| compound | space group | case | functional | remark | result |
|---|---|---|---|---|---|
| non-defect Hf-O bond near the interface of a-In2O3 covered by a-HfO2 | - | 2.0 Å into the amorphous HfO2 from interface 1, total charge 0, reaction: among the atoms of Hf-O + HF, a step that breaks In-O, In-O, In-O, In-O, In-O, Hf-O, Hf-O, Hf-F, Hf-O, Hf-O and Hf-F and forms In-O, In-O, In-O, In-O, Hf-O, Hf-O, Hf-F, Hf-F, Hf-O and Hf-O | HSE06 + transition-state theory with a kT/h prefactor | one path at one site in one model; a more direct path may be much lower; may include a change elsewhere in the stack; not checked against measurements | log10 of the forward rate per second (at 125 °C) -5.2; log10 of the forward rate per second (at 400 °C) 2.4; log10 of the reverse rate per second (at 125 °C) 2.8; log10 of the reverse rate per second (at 400 °C) 7.2 |
| cubic SrTiO3 | Pm-3m | Mo on Sr's site, with the pure elements as reservoirs | r2SCAN with HSE06 band edges | not checked against measurements | formation energy with Fermi level in mid gap 2.62 eV; most stable charge with Fermi level in mid gap 4 e |
| MoCl3 adsorbed on the Mo/N-terminated (001) surface of β-Mo2N | - | - | RPBE//rev-vdW-DF2 | the same calculation in rev-vdW-DF2 missed its lab check; some starts fell apart, so it may be short-lived | adsorption energy (negative if bound) -3.41 eV; formation energy (against Mo(s), HCl(g) and H2(g)) -2.83 eV |
| gas-phase dissociation nHexNH2 → NH2CH2CH2CH2CH2 + C2H5 | - | parent molecule: hexylamine | ωB97M-V//ωB97X-D3(BJ) | not checked against measurements | bond dissociation energy at 0 K 3.73 eV |
| non-crystalline SiBCN with 8 atom % H (represented by Si28B24N54C8H10) | - | reaction Si-N + H2 → Si-H + H-N of one molecule with one Si-N bond, at the bond with the lowest transition state found | r2SCAN on r2SCAN+rVV10 geometries | barely checked against measurements; the glass is a bond-switching model; this glass's gap and easiest reactions may be those of defects; probably about 0.2 eV too low, to judge by coupled cluster on molecules; the molecule may have easier ways to react | activation barrier (from the molecule's lowest state beside the bond) 0.91 eV |
| 4H-carborundum | - | Cu_{Si}, 4H polytype, charge +1, spin 1, on the hexagonal site of Si, about C1 symmetry, nucleus: Si with 4 C at 1.88 to 1.89 Å, 1.88 Å from the atom with the most spin | DD-PBE0 on HSE06 geometries | - | net spin on the atom (in its Voronoi cell) 0.007 electrons |
| HfHN* → HfN* + H* on the Hf/N-terminated HfN(100) surface | - | - | RPBE//rev-vdW-DF2 | this method puts whole depositions too far uphill; the program warned about an electronic state | reaction energy (each species adsorbed separately) 0.40 eV |
| amorphous SiO2 with 4.1 OH per nm² | - | reaction O-H* + HfCp2Cl2 → O-Hf(C5H5)Cl2* + CpH (HfCp2Cl2 = dichlorobis(cyclopentadienyl)hafnium) at a full inhibitor layer of (dimethylamino)trimethylsilane (bound by SiMe3(NMe2) + H* → SiC3H9* + C2H7N; 2.8 per nm²), 1.45 nm² cell | HSE06-D3(BJ)//r2SCAN+rVV10 | not checked against measurements; one patch of a glass that a learned potential made; the slab has a lower form | reaction energy (from the separated reactants to the separated products) 0.80 eV |
| CdSe | P63mc | inclusion of four cubically stacked layers on (0001), both faces together | r²SCAN | - | expansion normal to the fault 0.004 Å; step in an electron's potential energy across the fault (going towards the cation face) -0.108 eV |
| amorphous In-Ga-Zn oxide (In:Ga:Zn = 5:1:6) | - | Zn atom (neighbours O at 1.97, 2.00 and 2.07 Å; nearest metal Zn at 2.86 Å; 1.85 Å from the defect) at an O vacancy (charge +1; the missing O was bonded to 4 Zn; nearest metals Zn at 1.8 Å, Zn at 1.8 Å, Zn at 1.9 Å, Zn at 2.1 Å and Ga at 3.4 Å) | r²SCAN | not checked against measurements; a learned potential made the glass; it may ionize in a larger cell; the isotropic part lacks core polarization; this form is never the stable one in HSE06 | isotropic ⁶⁷Zn hyperfine coupling 92.0 MHz; principal ⁶⁷Zn hyperfine value (smallest in size) 86.0 MHz; principal ⁶⁷Zn hyperfine value (middle in size) 90.0 MHz; principal ⁶⁷Zn hyperfine value (largest in size) 101 MHz |
| a-Ta2O5 (4.7 OH/nm²) | - | reaction O-H* + HfCl4 → O-HfCl3* + HCl at a full inhibitor layer of butylphosphonic acid (bound by BuPO3H2 + OH* → PC4H10O3* + H2O; 4.7 per nm²), less one molecule per cell,, 1.27 nm² cell | rev-vdW-DF2//r2SCAN+rVV10 | not checked against measurements; an unconfirmed saddle; one patch of a glass that a learned potential made; the reference layer relaxed to a lower form; the slab has a lower form | transition-state energy (relative to the separated reactants) 0.73 eV; activation barrier (from the adsorbed state) 2.09 eV; shift of the transition-state energy by the inhibitor (inhibited less uninhibited surface, each at its best site) 1.87 eV |
| O vacancy holding one H in amorphous Ga-Zn oxide (Ga:Zn = 1:5) | - | mean over 5 sites with 1 Ga + 2 Zn around the site | HSE | a learned potential made the glass; not checked against measurements; the RPA puts such levels lower in energy; some of its traps are shallow in r2SCAN, and may ionise in a larger cell | transition level below conduction band (+1/-1) -0.64 eV; transition level below conduction band (+1/-1, after any downhill hop at each charge) -0.73 eV |
| Al2O3 glass | - | one He atom, at one cell's lowest site, centred 2.52 Å from the nearest atom of the undisturbed glass, closest contact He to Al 2.58 Å, at rest | r2SCAN+rVV10 | a learned potential made the glass | harmonic wavenumber of the guest with the glass held still (highest mode) 260 cm-1; harmonic wavenumber of the guest with the glass held still (2nd highest mode) 240 cm-1; harmonic wavenumber of the guest with the glass held still (3rd highest mode) 190 cm-1 |
| the gas-phase dissociative electron attachment e⁻ + RhCp(NH3) → RhCp⁻ + NH3 | - | - | ωB97M-V//ωB97X-D3(BJ) | not checked against measurements | thermochemical threshold energy at 0 K 0.48 eV |
| surface reaction NH3_ads → NH2_ads + H_ads on Ir(111) with 13.6 × 10¹⁴ cm⁻² of preadsorbed F | - | 1.03 nm² cell | rev-vdW-DF2 | not checked against measurements | reaction energy (each species adsorbed separately) 1.36 eV |
| aqueous-phase NH2OH | - | singlet, protonated at O on N; ligand, in any protonation state: hydroxylamine | B3LYP-D4/C-PCM with no outer waters | - | O-H bond length of the most positive H 0.969 Å; zero-point energy 104.1 kJ/mol |